Computed values

crystal; case; theory; remark; result
bare Ru(0001); "reaction HfCl4 → HfCl3* + Cl* at a full inhibitor layer of 3-hexyne (bound by hexyne → C6H9* + ½ H2; 3.2 per nm²), less one molecule per cell,, 1.57 nm² cell, gas at 10 Pa"; transition-state theory on optB88-vdW//r²SCAN+rVV10; "not checked against measurements; from a constrained structure, not a true saddle; the top may be a constrained point on the way into the layer; with estimated vibrations"; "Arrhenius activation energy of the reaction from the adsorbed state (250 °C) 0.33 eV; log10 of the forward rate per site in s⁻¹, ignoring the reverse reaction (250 °C) 0.7"
a-SiO₂ with a surface OH coverage of 4.1 per nm²; "reaction O-H* + HfCl4 → O-HfCl3* + HCl at a full inhibitor layer of benzoic acid (bound by PhCOOH + OH* → C7H5O2* + H2O; 3.4 per nm²), less one molecule per cell,, 1.45 nm² cell"; r²SCAN+rVV10; "not checked against measurements; one patch of a glass that a learned potential made; the slab has a lower form"; "transition-state energy (relative to the separated reactants) -0.50 eV; activation barrier (from the adsorbed state) 1.11 eV; shift of the transition-state energy by the inhibitor (inhibited less uninhibited surface, each at its best site) 0.23 eV; reaction energy (from the separated reactants to the adsorbed products) -0.51 eV; reaction energy (from the separated reactants to the separated products) -0.67 eV"
amorphous HfO₂ at 6.7 OH per nm² with surface O-MoOF₃* formed via O-H* + MoOF₄ → O-MoOF₃* + HF; reaction MoOF3* + H2 → MoHF3(OH)*, 1.19 nm² cell, gas at 10 Pa; transition-state theory on ωB97M-V//r²SCAN+rVV10; "not checked against measurements; one patch of a glass that a learned potential made; the precursor's own reaction is doubtful; with estimated vibrations"; log10 of the rate constant of the reaction from the adsorbed state in s⁻¹ (250 °C) -8.7
TiN(100) (clean surface); "reaction [C6H5N]H* + InCp → [C6H5N]In* + CpH (InCp = (cyclopentadienyl)indium) at a full inhibitor layer of aniline (bound by aniline → C6H6N* + ½ H2; 4.5 per nm²), less one molecule per cell,, 1.78 nm² cell, gas at 10 Pa"; transition-state theory on optB88-vdW//r²SCAN+rVV10; "not checked against measurements; its electronic state is in doubt; with estimated vibrations"; "Arrhenius activation energy of the reaction from the adsorbed state (250 °C) 1.43 eV; log10 of the rate constant of the reaction from the adsorbed state in s⁻¹ (250 °C) -1.3"
Cu (111), bare; "reaction Si(NCO)4 → Si(NCO)3* + NCO* at a full inhibitor layer of aniline (bound by aniline → C6H6N* + ½ H2; 5.4 per nm²), 1.48 nm² cell, gas at 10 Pa"; transition-state theory on rev-vdW-DF2//r²SCAN+rVV10; "not checked against measurements; a surface atom is drawn up, over an unknown barrier; from a constrained structure, not a true saddle; its electronic state is in doubt; with estimated vibrations"; log10 of the rate constant of the reaction from the adsorbed state in s⁻¹ (250 °C) -19.1
W(110) with a (2×1) overlayer of 0.5 ML O in threefold hollow sites; bis(cyclopentadienyl)ruthenium adsorbed, 1.13 nm² cell; r²SCAN+rVV10; -; "shortest distance from the molecule's C to the surface's W 3.30 Å; net Bader charge of the adsorbed molecule 0.08 e"